DFT results

Crystal  Space group  System  Method  Remark  Result
β-FeP$_{4}$  -  (001) surface plane, film thickness 8.2 Å  DFT-PBEsol  doubtful  mean distance to the nearest neighbour 2.176 Å; distance between the film's outermost nuclei 6.380 Å; shortest distance between two atoms 2.104 Å
MoSi2-type Hf2Cu  I4/mmm  (100) surface, 6.3 Å film  DFT-PBEsol  -  mean distance to the nearest neighbour 2.716 Å; distance between the film's outermost nuclei 4.574 Å; shortest distance between two atoms 2.692 Å
1T'-MoTe$_{2}$  -  nanosheet, layer count 1  PBE+D3(BJ)  -  mean distance to the nearest neighbour 2.730 Å; height between the outermost atoms 4.139 Å; lattice constant a 3.374 Å; lattice constant b 6.353 Å
LaIrGe$_{3}$  I4mm  (100) surface plane, film thickness 8.8 Å  DFT (r2SCAN)  -  mean distance to the nearest neighbour 2.584 Å; distance between the film's outermost nuclei 7.023 Å; shortest distance between two atoms 2.383 Å
Cu  -  (110)-cut slab, around 9 angstroms thick, outermost copper swapped out for nickel  DFT-PBEsol  -  mean distance to the nearest neighbour 2.408 Å; height between the outermost atoms 7.235 Å; distance from a replaced site to the nearest atom of the rest of the film 2.376 Å
Ta$_{3}$CN$_{2}$  Amm2  (010) surface plane, film thickness 18.5 Å  DFT-PBE  -  mean distance to the nearest neighbour 2.078 Å; distance between the film's outermost nuclei 17.51 Å; shortest distance between two atoms 1.982 Å
zinc-blende GaP  -  (110) surface plane, film thickness 13.6 Å  DFT (r2SCAN)  -  mean distance to the nearest neighbour 2.341 Å; distance between the film's outermost nuclei 11.95 Å; shortest distance between two atoms 2.316 Å
MoP$_{2}$  Cmc2$_{1}$  (010) surface plane, film thickness 11.2 Å  DFT-PBE  -  mean distance to the nearest neighbour 2.280 Å; distance between the film's outermost nuclei 10.12 Å; shortest distance between two atoms 2.160 Å
chalcopyrite CuGaSe$_{2}$  -  (110) surface plane, film thickness 6.0 Å  DFT-PBE  -  mean distance to the nearest neighbour 2.399 Å; distance between the film's outermost nuclei 4.617 Å; shortest distance between two atoms 2.368 Å
Li3Ga2AlO6  C2/m  (010) surface, 13.0 Å film  DFT-PBEsol  -  mean distance to the nearest neighbour 1.949 Å; distance between the film's outermost nuclei 11.44 Å; shortest distance between two atoms 1.835 Å
GaAlP$_{2}$  R3m  (11$\bar{2}$0) surface plane, film thickness 9.6 Å  DFT-PBEsol  -  mean distance to the nearest neighbour 2.339 Å; distance between the film's outermost nuclei 8.116 Å; shortest distance between two atoms 2.315 Å
E-phase TiNiSi  -  (001) surface plane, film thickness 10.5 Å  DFT-PBE  -  mean distance to the nearest neighbour 2.398 Å; distance between the film's outermost nuclei 9.270 Å; shortest distance between two atoms 2.274 Å